{"compound": "IrBO3", "space_group": "#167", "method": "MGGAC", "median optical transition energy E_med [eV]": 8.501}
{"compound": "InZnI3", "space_group": "C2/m", "method": "DFT (LDA)", "median optical transition energy E_med [eV]": 4.664}
{"compound": "tantalum pentoxide", "space_group": "#12", "system": "+3% shear, axes [001] and [010]", "method": "DFT-PBEsol", "median optical transition energy E_med [eV]": 7.034, "E(ε) − E(0) [meV per atom]": 1.042, "shear stress σ_s [GPa]": 0.618}
{"compound": "ZrSeTe", "space_group": "I212121", "method": "TPSS", "median optical transition energy E_med [eV]": 3.577}
{"compound": "Cu2CdSiTe4", "space_group": "Aem2", "method": "DFT-r2SCAN", "median optical transition energy E_med [eV]": 3.425, "relative energy E_rel (reference: I-42m ordering) [meV per atom]": 23.69}
{"compound": "spinel zinc gallate", "method": "DFT-PBEsol", "median optical transition energy E_med [eV]": 9.365}
{"compound": "In3Al2AsSb4", "space_group": "#44", "system": "same cell size and shape as In3Ga2AsSb4", "method": "DFT-r2SCAN", "median optical transition energy E_med [eV]": 3.597}
{"compound": "silane", "space_group": "#217", "method": "HSE06+BSE", "median optical transition energy E_med [eV]": 6.365}
{"compound": "Ca2SnSe4", "space_group": "#65", "method": "DFT (LDA)", "median optical transition energy E_med [eV]": 4.521}
{"compound": "PbFCl-type bismuth oxybromide", "system": "(001) biaxial strain, ε = -1.5%", "method": "DFT (LDA)", "median optical transition energy E_med [eV]": 5.348, "hole conductivity effective mass (directional harmonic mean) [m_0]": 1.079}
{"compound": "downeyite (selenium dioxide)", "system": "[100] axis strained by -3.6%, remaining dimensions unchanged", "method": "rev-vdW-DF2", "median optical transition energy E_med [eV]": 6.202, "E(ε) − E(0) [meV per atom]": 2.998, "uniaxial tensile stress (negative in compression) [GPa]": -1.438}
{"compound": "β-lead(II) oxide", "method": "rev-vdW-DF2", "median optical transition energy E_med [eV]": 4.645}
{"compound": "Y5AgSe8", "space_group": "I-4", "system": "+2.25% shear strain between [001] and [100]", "method": "DFT-r2SCAN", "median optical transition energy E_med [eV]": 4.668, "E(ε) − E(0) [meV per atom]": 0.973, "shear stress σ_s [GPa]": 0.579}
{"compound": "Ba2Bi2O5", "space_group": "#14", "method": "DFT-PBEsol", "median optical transition energy E_med [eV]": 5.892}
{"compound": "Mg2InSbO6", "space_group": "#146", "system": "[0001] axis strained by +2%, remaining dimensions unchanged", "method": "DFT-PBEsol", "median optical transition energy E_med [eV]": 8.375, "E(ε) − E(0) [meV per atom]": 3.147, "uniaxial tensile stress (negative in compression) [GPa]": 4.885}
{"compound": "Bi2InO4F", "space_group": "#12", "system": "(001) biaxial strain, ε = -1.6%", "method": "DFT-r2SCAN", "median optical transition energy E_med [eV]": 6.831, "E(ε) − E(0) [meV per atom]": 4.904, "⟨σ_∥⟩ (tension positive) [GPa]": -3.249}
{"compound": "SiSSe", "space_group": "P21/c", "system": "-1% uniaxial strain along [001]", "method": "rev-vdW-DF2", "median optical transition energy E_med [eV]": 5.925, "E(ε) − E(0) [meV per atom]": 0.422, "uniaxial tensile stress (negative in compression) [GPa]": -0.498}
{"compound": "zirconium disulfide", "space_group": "#194", "method": "MS-PBEl", "median optical transition energy E_med [eV]": 4.923}
{"compound": "LaIn2BiSe4", "space_group": "#10", "system": "(010) biaxial strain, ε = +2.4%", "method": "DFT-r2SCAN", "median optical transition energy E_med [eV]": 3.124, "E(ε) − E(0) [meV per atom]": 7.155, "⟨σ_∥⟩ (tension positive) [GPa]": 1.550}
{"compound": "MgSiO3 post-perovskite", "space_group": "Cmcm", "system": "at 1.5 GPa", "method": "DFT-PBEsol", "median optical transition energy E_med [eV]": 12.91}
{"compound": "ilmenite-type calcium stannate", "system": "+2.25% shear, axes [1-100] and [11-20]", "method": "DFT-PBEsol", "median optical transition energy E_med [eV]": 8.510, "E(ε) − E(0) [meV per atom]": 1.260, "shear stress σ_s [GPa]": 1.329}
{"compound": "aluminum tetraoxycarbide", "space_group": "#36", "system": "uniaxially strained by -1% along [100]", "method": "v2-sregTM", "median optical transition energy E_med [eV]": 9.131}
{"compound": "ZnHF", "space_group": "#31", "method": "G0W0+BSE", "median optical transition energy E_med [eV]": 6.307}
{"compound": "InAl4As4Sb", "space_group": "I-4m2", "method": "EV93", "median optical transition energy E_med [eV]": 4.295}
{"compound": "antimonyl iodide", "space_group": "#129", "method": "HSE06+BSE", "median optical transition energy E_med [eV]": 4.354}
{"compound": "PtS2O8", "space_group": "#12", "method": "rev-vdW-DF2", "median optical transition energy E_med [eV]": 5.638}
{"compound": "2H-tungsten ditelluride", "system": "uniaxially strained by -1.5% along [11-20]", "method": "HLE17", "median optical transition energy E_med [eV]": 3.264}
{"compound": "4H-SnS2", "space_group": "P63mc", "system": "-2% uniaxial strain along [11-20]", "method": "DFT (LDA)", "median optical transition energy E_med [eV]": 5.127}
{"compound": "Sr2ZrTiO6", "space_group": "#123", "system": "same cell size and shape as Ba2ZrTiO6", "method": "DFT-r2SCAN", "median optical transition energy E_med [eV]": 7.209}
{"compound": "Ca2CdZnSe4", "space_group": "Fmm2", "method": "DFT-HSE06", "median optical transition energy E_med [eV]": 6.210}
{"compound": "K2Li4SbAs", "space_group": "#25", "system": "(001) biaxial strain, ε = +0.75%", "method": "DFT-r2SCAN", "median optical transition energy E_med [eV]": 3.972, "E(ε) − E(0) [meV per atom]": 0.216, "⟨σ_∥⟩ (tension positive) [GPa]": 0.392}
{"compound": "copper cadmium germanium sulfide", "space_group": "#31", "system": "at 12 gigapascals", "method": "Hartree-Fock", "median optical transition energy E_med [eV]": 14.56}